Computed values

r2SCAN predicts that TaRhPd₂ (space group P4/mmm) (remark: metallic, and in good metals electrons carry most of the heat) has a bulk over shear modulus of 2.08, a longitudinal sound speed of 5.42 km/s, a transverse sound speed of 2.94 km/s, a mean sound speed of 3.28 km/s, a Debye temperature of 396 K and a minimum lattice thermal conductivity of 1.0 W/(m K).

r2SCAN predicts that Sn₃SbAs₄ (space group Cmmm) has an interband ε2 (3 eV) of 9.7 and an interband ε2 (5 eV) of 1.7.

r2SCAN predicts that EuHg3 (space group P63/mmc) has a largest spin moment within a sphere of 6.89 μB.

r2SCAN+U gives Tl₃CrF₆ (space group P2₁/c) a net moment of 0.30 μB/atom.

r2SCAN+rVV10 gives K₃CePu₂S₆ (space group C2/m) a net moment of 0.92 μB/atom.

r2SCAN predicts that Ce₂UPu₃P₆ (space group C2/m) has a volume of 24.1 Å³/atom.

r2SCAN+rVV10 gives Al(NH₃)₂F₃ (space group C2/m) a volume of 7.6 Å³/atom.

HSE06 predicts that Mn2GaV2Se8 (space group Imm2) has a theoretical band gap of 0.00 eV.

r2SCAN gives PtAu₂Zn₇ (space group P3m1) a states at the Fermi level of 0.26 per eV per atom.

r2SCAN predicts that Fe₂Rh₉Ir (space group P4/mmm) has a net moment of 0.00 μB/atom.

r2SCAN gives Mg₆In₅Sb (space group P2/m) a states at the Fermi level of 0.38 per eV per atom.

HSE06 predicts that TiAtCl₂ (space group Amm2) has a sizes of the largest moments within atomic spheres (Ti) of 0.75 μB.